Simulation summary

According to r2SCAN+U, the lanthanum cobalt niobium oxide La5Co3NbO13 (space group P21) (temperature: 300) has a share of the heat-carrying phonons' scattering that is by four-phonon collisions at 300 K by the Boltzmann equation in r2SCAN+U of 4.3 % and a free path beyond which half of the heat is carried at 300 K by the Boltzmann equation in r2SCAN+U of 26.8 nm.
At the r2SCAN+U level, TlCoPO4 (space group P21) (temperature: 300) shows a share of the heat-carrying phonons' scattering that is by four-phonon collisions at 300 K by the Boltzmann equation in r2SCAN+U of 33.6 % and a free path beyond which half of the heat is carried at 300 K by the Boltzmann equation in r2SCAN+U of 4.0 nm.
According to r2SCAN+U, the tantalum vanadium oxide TaVO4 (space group I41/a) (temperature: 300) has a share of the heat-carrying phonons' scattering that is by four-phonon collisions at 300 K by the Boltzmann equation in r2SCAN+U of 10.3 % and a free path beyond which half of the heat is carried at 300 K by the Boltzmann equation in r2SCAN+U of 23.6 nm.
At the r2SCAN+U level, galaxite (manganese(II) aluminate) (temperature: 300) shows a share of the heat-carrying phonons' scattering that is by four-phonon collisions at 300 K by the Boltzmann equation in r2SCAN+U of 2.6 % and a free path beyond which half of the heat is carried at 300 K by the Boltzmann equation in r2SCAN+U of 58.2 nm.
At the r2SCAN+U level, KMnFeO4 (space group P21/m) (temperature: 300) shows a share of the heat-carrying phonons' scattering that is by four-phonon collisions at 300 K by the Boltzmann equation in r2SCAN+U of 7.9 % and a free path beyond which half of the heat is carried at 300 K by the Boltzmann equation in r2SCAN+U of 15.9 nm.
At the r2SCAN+U level, the magnesium vanadium oxide Mg4VO5 (space group R-3m) (temperature: 300) shows a share of the heat-carrying phonons' scattering that is by four-phonon collisions at 300 K by the Boltzmann equation in r2SCAN+U of 8.1 %, a free path beyond which half of the heat is carried at 300 K by the Boltzmann equation in r2SCAN+U of 22.6 nm and a rise in the lattice thermal conductivity in r2SCAN+U at 300 K with one isotope of each element of 9.4 %.
At the r2SCAN+U level, the magnesium vanadium oxide Mg3VO4 (space group I4/mmm) (temperature: 300) shows a share of the heat-carrying phonons' scattering that is by four-phonon collisions at 300 K by the Boltzmann equation in r2SCAN+U of 7.1 % and a free path beyond which half of the heat is carried at 300 K by the Boltzmann equation in r2SCAN+U of 91.5 nm.
According to r2SCAN+U, sodium cuprate(III) (space group Pnma) (temperature: 300) has a share of the heat-carrying phonons' scattering that is by four-phonon collisions at 300 K by the Boltzmann equation in r2SCAN+U of 13.5 % and a free path beyond which half of the heat is carried at 300 K by the Boltzmann equation in r2SCAN+U of 11.9 nm.
According to r2SCAN+U, MgMnF4 (space group Cmmm) (temperature: 300) has a share of the heat-carrying phonons' scattering that is by four-phonon collisions at 300 K by the Boltzmann equation in r2SCAN+U of 12.7 % and a free path beyond which half of the heat is carried at 300 K by the Boltzmann equation in r2SCAN+U of 15.9 nm.
At the r2SCAN+U level, ZnNiO2 (space group P4/mmm) (temperature: 300) shows a share of the heat-carrying phonons' scattering that is by four-phonon collisions at 300 K by the Boltzmann equation in r2SCAN+U of 12.0 %, a free path beyond which half of the heat is carried at 300 K by the Boltzmann equation in r2SCAN+U of 214.4 nm and a rise in the lattice thermal conductivity in r2SCAN+U at 300 K with one isotope of each element of 1.9 %.
At the r2SCAN+U level, the cobalt manganese oxide Co3Mn7O11 (space group P21) (temperature: 300) shows a share of the heat-carrying phonons' scattering that is by four-phonon collisions at 300 K by the Boltzmann equation in r2SCAN+U of 15.7 % and a free path beyond which half of the heat is carried at 300 K by the Boltzmann equation in r2SCAN+U of 11.1 nm.
At the r2SCAN+U level, copper monoxide (space group P42/mmc) (temperature: 300) shows a share of the heat-carrying phonons' scattering that is by four-phonon collisions at 300 K by the Boltzmann equation in r2SCAN+U of 8.6 %, a free path beyond which half of the heat is carried at 300 K by the Boltzmann equation in r2SCAN+U of 84.1 nm and a rise in the lattice thermal conductivity in r2SCAN+U at 300 K with one isotope of each element of 3.0 %.
At the r2SCAN+U level, rutile-type vanadium difluoride (temperature: 300) shows a share of the heat-carrying phonons' scattering that is by four-phonon collisions at 300 K by the Boltzmann equation in r2SCAN+U of 13.0 % and a free path beyond which half of the heat is carried at 300 K by the Boltzmann equation in r2SCAN+U of 22.3 nm.
At the r2SCAN+U level, MgVO2 (space group P4/mmm) (temperature: 300) shows a share of the heat-carrying phonons' scattering that is by four-phonon collisions at 300 K by the Boltzmann equation in r2SCAN+U of 10.0 % and a free path beyond which half of the heat is carried at 300 K by the Boltzmann equation in r2SCAN+U of 39.2 nm.
At the r2SCAN+U level, cobalt(II) pyrovanadate (space group P21/c) (temperature: 300) shows a share of the heat-carrying phonons' scattering that is by four-phonon collisions at 300 K by the Boltzmann equation in r2SCAN+U of 4.3 % and a free path beyond which half of the heat is carried at 300 K by the Boltzmann equation in r2SCAN+U of 51.4 nm.
At the r2SCAN+U level, the barium copper oxide BaCu3O4 (space group Cmmm) (temperature: 300) shows a share of the heat-carrying phonons' scattering that is by four-phonon collisions at 300 K by the Boltzmann equation in r2SCAN+U of 8.5 % and a free path beyond which half of the heat is carried at 300 K by the Boltzmann equation in r2SCAN+U of 9.2 nm.
According to r2SCAN+U, the magnesium vanadium oxide Mg6VO7 (space group R-3) (temperature: 300, grain: 20) has a share of the heat-carrying phonons' scattering that is by four-phonon collisions at 300 K by the Boltzmann equation in r2SCAN+U of 6.3 % and a free path beyond which half of the heat is carried at 300 K by the Boltzmann equation in r2SCAN+U of 49.6 nm.
At the r2SCAN+U level, the magnesium iron aluminum oxide Mg2FeAl3O8 (space group Imm2) (temperature: 300) shows a share of the heat-carrying phonons' scattering that is by four-phonon collisions at 300 K by the Boltzmann equation in r2SCAN+U of 2.4 % and a free path beyond which half of the heat is carried at 300 K by the Boltzmann equation in r2SCAN+U of 115.8 nm.
At the r2SCAN+U level, Na2CuO2 (space group Immm) (temperature: 300) shows a share of the heat-carrying phonons' scattering that is by four-phonon collisions at 300 K by the Boltzmann equation in r2SCAN+U of 9.0 % and a free path beyond which half of the heat is carried at 300 K by the Boltzmann equation in r2SCAN+U of 34.2 nm.
At the r2SCAN+U level, WBO4 (space group I41/amd) (temperature: 300, grain: 20) shows a share of the heat-carrying phonons' scattering that is by four-phonon collisions at 300 K by the Boltzmann equation in r2SCAN+U of 3.0 % and a free path beyond which half of the heat is carried at 300 K by the Boltzmann equation in r2SCAN+U of 145.4 nm.
At the r2SCAN+U level, MoBO3 (space group R-3c) (temperature: 300, grain: 20) shows a share of the heat-carrying phonons' scattering that is by four-phonon collisions at 300 K by the Boltzmann equation in r2SCAN+U of 3.1 % and a free path beyond which half of the heat is carried at 300 K by the Boltzmann equation in r2SCAN+U of 94.8 nm.
At the r2SCAN+U level, the nickel manganese fluoride NiMnF6 (space group R-3) (temperature: 300) shows a share of the heat-carrying phonons' scattering that is by four-phonon collisions at 300 K by the Boltzmann equation in r2SCAN+U of 7.7 % and a free path beyond which half of the heat is carried at 300 K by the Boltzmann equation in r2SCAN+U of 31.8 nm.
At the r2SCAN+U level, the platinum vanadium oxide Pt2VO6 (space group C2/m) (temperature: 300, grain: 50) shows a share of the heat-carrying phonons' scattering that is by four-phonon collisions at 300 K by the Boltzmann equation in r2SCAN+U of 11.5 %, a free path beyond which half of the heat is carried at 300 K by the Boltzmann equation in r2SCAN+U of 217.4 nm and a share of the lattice thermal conductivity in r2SCAN+U at 300 K that is left in grains of 50 nm of 36 %.
According to r2SCAN+U, Li2VO2Cl (space group C2/m) (temperature: 300) has a share of the heat-carrying phonons' scattering that is by four-phonon collisions at 300 K by the Boltzmann equation in r2SCAN+U of 12.6 % and a free path beyond which half of the heat is carried at 300 K by the Boltzmann equation in r2SCAN+U of 5.8 nm.
According to r2SCAN+U, the chromium oxide Cr5O12 (space group P21/c) (temperature: 300) has a share of the heat-carrying phonons' scattering that is by four-phonon collisions at 300 K by the Boltzmann equation in r2SCAN+U of 25.0 % and a free path beyond which half of the heat is carried at 300 K by the Boltzmann equation in r2SCAN+U of 4.2 nm.
At the r2SCAN+U level, the barium cobalt manganese oxide BaCo2MnO6 (space group R-3) (temperature: 300) shows a share of the heat-carrying phonons' scattering that is by four-phonon collisions at 300 K by the Boltzmann equation in r2SCAN+U of 4.3 % and a free path beyond which half of the heat is carried at 300 K by the Boltzmann equation in r2SCAN+U of 34.7 nm.
According to r2SCAN+U, SmMoO3 (space group Pnma) (temperature: 300) has a share of the heat-carrying phonons' scattering that is by four-phonon collisions at 300 K by the Boltzmann equation in r2SCAN+U of 15.0 % and a free path beyond which half of the heat is carried at 300 K by the Boltzmann equation in r2SCAN+U of 32.3 nm.
According to r2SCAN+U+rVV10, MnV3Cl8 (space group P-3m1) (temperature: 300) has a share of the heat-carrying phonons' scattering that is by four-phonon collisions at 300 K by the Boltzmann equation in r2SCAN+U of 10.0 % and a free path beyond which half of the heat is carried at 300 K by the Boltzmann equation in r2SCAN+U of 29.2 nm.
At the r2SCAN+U level, LiFeInWO6 (space group P1) (temperature: 300) shows a share of the heat-carrying phonons' scattering that is by four-phonon collisions at 300 K by the Boltzmann equation in r2SCAN+U of 4.7 % and a free path beyond which half of the heat is carried at 300 K by the Boltzmann equation in r2SCAN+U of 32.3 nm.
According to r2SCAN+U, the niobium molybdenum oxide NbMoO5 (space group Cm) (temperature: 300) has a share of the heat-carrying phonons' scattering that is by four-phonon collisions at 300 K by the Boltzmann equation in r2SCAN+U of 5.6 % and a free path beyond which half of the heat is carried at 300 K by the Boltzmann equation in r2SCAN+U of 30.5 nm.
At the r2SCAN+U level, vanadium(IV) oxide(M) (temperature: 300) shows a share of the heat-carrying phonons' scattering that is by four-phonon collisions at 300 K by the Boltzmann equation in r2SCAN+U of 9.3 % and a free path beyond which half of the heat is carried at 300 K by the Boltzmann equation in r2SCAN+U of 5.2 nm.
At the r2SCAN+U level, the thallium vanadium oxide Tl5V3O12 (space group Ia-3d) shows a share of the heat-carrying phonons' scattering that is by four-phonon collisions at 300 K by the Boltzmann equation in r2SCAN+U of 11.0 %.